DD-PBE0 on HSE06 geometries run on m-hafnium oxide, (Y_Hf + W_Hf) complex, charge 0, spin 1/2, about C1 symmetry, nucleus: Hf with 7 O at 2.04 to 2.33 Å, 3.42 Å from the atom with the most spin finished: net spin on the atom (in its Voronoi cell) = 0.008 electrons
RPBE//r2SCAN+rVV10 run on initially clean (100) surface of NbN after 1.3 N per nm² have each been replaced by 3 F, reaction N(surface) + 3 HF(g) → 3 F(surface) + NH3(g), 0.78 nm² surface cell (remark: not checked against measurements) finished: mean reaction energy (from zero up to this coverage) = -3.52 eV
HSE06 on r2SCAN geometries run on an extra Ti atom in hydrogenated amorphous silicon carbonitride (SiCN:H) with 21% H, charge 0, mean over cells' lowest sites (remark: not checked against measurements; the glass is a bond-switching model; the guest binds to a flaw of the glass in some cells) finished: solution energy (against a free Ti atom) = -6.49 eV
RPBE//rev-vdW-DF2 run on the reaction Rh(CH2CHCH2)3* → Rh(CH2CHCH2)2(CH2CHCH)* + H* on Rh(111) precovered with 1.9 CH2CHCH2 per nm², 1.57 nm² cell (remark: the barrier may be far too high, as the path may not begin at the reactant's lowest pose; the clean surface was searched harder than the layer) finished: energy of the transition state less that on the clean surface, both relative to the gas = 0.37 eV
GGA-PBEsol run on Pd grain-boundary diffusion in fcc Ir along the Σ5 (210)[001] symmetric tilt boundary (remark: the same calculation in r2SCAN missed its lab check) finished: segregation energy from its most stable site in bulk Ir (negative if bound) = -0.52 eV
r2SCAN+rVV10 run on Si30C10O55H30 supercell representing OSG (SiCOH) with 1 terminal methyl per 3 Si, reaction Si-O + CH3OH → Si-OCH3 + H-O of one molecule with one Si-O bond, initial adsorbate-free structure, one representative bond, r = 1.6 Å, attacked atom Si (neighbors O ×4), leaving atom O (neighbors Si ×2, bond angle 147°) (remark: the glass is a bond-switching model) finished: Bader charge of the attacked Si = 3.27 e, Bader charge of the leaving O = -1.64 e
r2SCAN+rVV10 run on non-polar orthorhombic (Pbcn) HfO2 with Al on 6.25% of the cation sites and Ta on 6.25% of the cation sites, clamped to the polar phase's (001) plane at -2% biaxial strain, in its own lowest orientation, one quasi-random Hf28Al2Ta2O64 cell finished: effective coordination number of Al = 5.8, mean bond length of Al = 1.951 Å, effective coordination number of Hf = 5.8, mean bond length of Hf = 2.076 Å, effective coordination number of Ta = 5.7, mean bond length of Ta = 1.982 Å
HSE run on beta-Si3N4 (P63/m), P on Si's site next to Ti on Si's site, charge -2, spin 1/2, about C1 symmetry, nucleus: Ti with 4 N at 1.93 to 1.99 Å, part of the defect and with the most spin (remark: transition-metal guests' couplings missed their lab check; much of the isotropic part may be the PAW potential's error; the orbital term is left out, and may be large) finished: principal ⁴⁷Ti hyperfine value (smallest in size) = 2.67 MHz, principal ⁴⁷Ti hyperfine value (middle in size) = 47.2 MHz, principal ⁴⁷Ti hyperfine value (largest in size) = 49.5 MHz, core-polarization part of the isotropic ⁴⁷Ti hyperfine coupling = 53.3 MHz
r2SCAN + T-matrix run on C (Fd-3m), Ni on C's site, charge -1, 3 unpaired electrons (remark: not checked against measurements; leaves out scattering by the defect's spin or reorientation) finished: lowest resonant phonon-scattering frequency (sharp or broad, from the scattering phase shifts) = 8.1 THz
r²SCAN run on amorphous gallium-zinc oxide (1:2 Ga:Zn), Ga atom (bonded to 4 O; 3.21 Å from the defect) at an O vacancy (charge 0; the missing O was bonded to 1 Ga and 2 Zn; nearest metals Ga at 1.5 Å, Zn at 1.5 Å, Zn at 2.1 Å, Ga at 3.2 Å and Zn at 3.4 Å) (remark: not checked against measurements; a learned potential made the glass; with the core hole its sign may differ) finished: initial-state Ga 1s binding-energy shift (relative to its element's mean in the defect-free film) = 0.49 eV, initial-state Ga 1s binding-energy shift (relative to the same atom without the defect) = 0.02 eV
ωB97M-V/SMD//B3LYP-D4 with 12 explicit outer waters run on aqueous complexation reaction [Pt(C3H4N2)(H2O)3]2+ + C3H4N2 = [Pt(C3H4N2)2(H2O)2]2+ + H2O, ligand, in any protonation state: imidazole (remark: this method missed its lab check; the method's mean absolute error on like measurements is 2.5 log units) finished: log10 of the binding constant at 25 °C = 13.9, standard Gibbs energy of reaction at 25 °C = -79.5 kJ/mol
HSE06 at r2SCAN's lattice run on aluminum nitride, (B_Al + B_Al) complex, charge +1, C1 symmetry, local vibrational mode: the 2nd highest of 2 finished: harmonic wavenumber = 986 cm-1
CCSD(T)//ωB97X-D3(BJ) run on gaseous Ni(N2), name: (dinitrogen)nickel (remark: not checked against measurements; this method's vertical and adiabatic electronic energies are in an impossible order, so at least one is poor) finished: vertical electron affinity = 0.42 eV
HSE run on bixbyite In2O3 (Ia-3), Ga on In's site next to a vacancy of In, on the In site with 6 O neighbours at a mean 2.19 Å and the In site with 6 O neighbours at a mean 2.19 Å, net spin 1 μB at charge 0 and 0 μB at charge -1 (remark: a lower electronic state was found; such energies were too low in their lab check) finished: vertical photoionization energy (electron release from charge -1) = 1.80 eV
LAK on r2SCAN geometries run on In-Ga-Zn oxide (amorphous, 2:1:2 metal atomic ratio), H atom (neighbours Zn at 1.64 Å (which has 3 O), In at 2.10 Å (4 O), In at 2.28 Å (5 O); nearest O at 2.71 and 2.74 Å) at an O vacancy holding two H (charge 0; as two H on metals; the missing O was bonded to 3 In and 1 Zn; nearest metals In at 2.0 Å, Zn at 2.1 Å, In at 2.2 Å, In at 2.3 Å and Zn at 3.6 Å) (remark: such values missed their lab check, which had only other elements; a learned potential made the glass) finished: quadrupole coupling C_Q of ²H = 0.061 MHz, field-gradient asymmetry η = 0.33
DD-r2SCAN run on gallium nitride, (Mn_Ga + Cd_Ga) complex, most stable configuration of each charge state (remark: not checked against measurements) finished: lowest principal value of the elastic dipole (positive if it expands the crystal) (charge 0) = 7.1 eV, middle principal value of the elastic dipole (positive if it expands the crystal) (charge 0) = 8.6 eV, highest principal value of the elastic dipole (positive if it expands the crystal) (charge 0) = 14.3 eV